DFT results

CMo3N3Ti in P3m1, biaxial ε∥ = -0.8%, (0001) plane; r²SCAN; DOS within ~0.2 eV of EF 0.296 states/eV per atom; E_strain 2.976 meV/atom; half-trace of the in-plane stress tensor (compression negative) -5.915 GPa